[DFT-PBEsol] WS3 [Pm-3m]: mass per unit volume = 4.665 g/cc, mean nearest-neighbour (NN) spacing = 2.318 Å, lattice parameter a = 4.637 Å, average distance from the S site to its 2 nearest neighbors = 2.318 Å
[DFT-PBE] LaBiGa2O6 [P4/mmm], at 5 GPa: lattice parameter a = 3.875 Å, unit cell dimension c = 7.740 Å, mass per unit volume = 8.333 g/cc, mean nearest-neighbour (NN) spacing = 2.095 Å, minimum distance from Bi to its nearest neighbors = 2.740 Å, maximum first-shell Bi–neighbour separation r_max = 2.743 Å
[DFT-PBE] Fe2OSeI2 [P4mm]: cell volume per atom = 22.6 A^3/atom
[DFT-PBE] NbSiCSn [P3m1] (remark: doubtful: it includes the strain energy of another functional's geometry): ΔH_f = 0.59 eV atom⁻¹